DFT results

HSE06 on r2SCAN geometries run on amorphous InZnO_x (In/Zn = 5/1), O atom (bonded to 3 In; 3.69 Å from the defect) at interstitial H (charge -1; as a hydroxyl; nearest metals In at 2.6 Å, In at 2.8 Å, In at 2.8 Å, In at 2.8 Å and In at 2.8 Å) (remark: such values missed their lab check; a learned potential made the glass; it may ionize in a larger cell; metals trap two of the electrons, and in HSE06 such forms are almost never as stable as charge +1; includes a lasting rearrangement of the glass; the sign means little, as η is near 1) finished: ¹⁷O quadrupolar coupling constant C_Q = 4.21 MHz
r2SCAN molecular dynamics run on rearranged form of amorphous HfO2 with F, then modified (added HF: 3.3 per nm²), recoil ejection of OH from the surface, 8.114 eV center-of-mass recoil of OH along the outward normal, with its O atom 3.07 Å below the highest atom and 3 O-Hf bonds to the substrate, cell area 1.19 nm², T = 0 K, one trajectory (remark: a learned potential made the glass) finished: normal kinetic energy of OH at 77.11 fs = 0.51 eV, normal kinetic energy of OH at 98.53 fs = 0.42 eV
RPBE//rev-vdW-DF2 run on reaction Sc(MeCp)3(g) + SiH3CH3(g) → ScSi(s) + 3 cyclo[C(CH2)CHCHCHCH](g) + 5/2 H2(g) + CH4(g) (remark: this method missed its lab check, putting depositions too far uphill) finished: ZPE-uncorrected reaction energy (electronic energies only) = 4.14 eV, reaction free energy ΔG(T = 200 °C, p_i = 1 bar for each gas) = 0.78 eV, reaction free energy ΔG(T = 300 °C, p_i = 1 bar for each gas) = 0.18 eV, reaction free energy ΔG(T = 400 °C, p_i = 1 bar for each gas) = -0.42 eV
PBEsol on HSE06 geometries run on 4H-CSi, fluorine–scandium complex (F_{i}–Sc_{Si}), 4H polytype, charge -1, spin 1/2, on the quasi-cubic site of Si, about C1 symmetry, nucleus: Si with 1 F at 1.88 Å and 4 C at 1.89 to 1.97 Å, 1.92 Å from the atom with the most spin (remark: this charge is never the stable one) finished: ∫(ρ↑ − ρ↓) dV over the atom's Voronoi cell = 0.005 electrons
DFT (PBEsol) run on Mn/Ag(111) (single adatom, B step, triangular microfacet) finished: ΔE(terrace → step foot) = -0.676 eV
r2SCAN+rVV10 on rescaled rev-vdW-DF2 geometries run on Ni-terminated δ-Ni2Si(100) with H substituted for one Ni atom 0.7 Å below the surface, b < a < c, H relaxed to the side of the vacancy, includes forming the vacancy (remark: the same calculation in rev-vdW-DF2 missed its lab check on pure metals; the clean slab may be magnetic) finished: substitution energy of H for Ni, H from gaseous ½ H2, Ni returned to ferromagnetic solid Ni = 0.57 eV
RPBE//rev-vdW-DF2 run on surface decomposition of CH3CH2NCH2* to CH2CH2NCH2* + H* on the Al termination of Ni2Al3(10-11) finished: activation energy from the adsorbed reactant = 1.91 eV, E_TS relative to the gas-phase reactant = 0.21 eV
r2SCAN molecular dynamics run on rearranged a-Si3N4 slab with NH2 and NH species, one impact of a neutral 35 eV Ar atom, 0° off-normal, 0 K slab, initial line of flight 1.12 Å from N (z = 4.2 Å) and 0.41 Å from Si (z = 5.2 Å), depth z positive into the slab from the outermost host atom (remark: one trajectory, not a mean; a learned potential made the glass) finished: distance from the projectile to the nearest atom at 31.5 fs = 1.85 Å, distance from the projectile to the nearest atom at 37.6 fs = 1.81 Å, distance from the projectile to the nearest atom at 43.1 fs = 1.63 Å, distance from the projectile to the nearest atom at 71.3 fs = 2.37 Å, distance from the projectile to the nearest atom at 126.8 fs = 1.93 Å, distance from the projectile to the nearest atom at 190.9 fs = 2.18 Å